DFT results

tetragonal ordered Ba$_{0.5}$Ca$_{0.5}$Au in P4/mmm, #123 | DFT-PBEsol | D(E) averaged from about 0.2 eV below to about 0.2 eV above E$_{F}$ 0.659 states/eV per atom | mean Fermi velocity ⟨v$_{F}$⟩ 5.263 10⁵ m/s | G$_{Hill}$ 19.94 GPa | Hill-averaged Young's modulus 52.46 GPa | C11 68.46 GPa | C12 33.85 GPa
hexagonal V$_{4}$N$_{2}$PAs in P$\bar{6}$m2, #187, (11$\bar{2}$0) slab, 7.5 Å film | DFT-PBEsol | D(E) averaged from about 0.2 eV below to about 0.2 eV above E$_{F}$ 0.748 states/eV per atom
hexagonal Au$_{5}$Cu in P$\bar{6}$2m, #189, (10$\bar{1}$0) slab, 8.5 Å film | DFT-r2SCAN (remark: doubtful) | D(E) averaged from about 0.2 eV below to about 0.2 eV above E$_{F}$ 0.274 states/eV per atom
monoclinic Ca$_{4}$IrZn in C2/c, #15, (001) slab, 8.2 Å film | DFT-PBEsol | D(E) averaged from about 0.2 eV below to about 0.2 eV above E$_{F}$ 0.879 states/eV per atom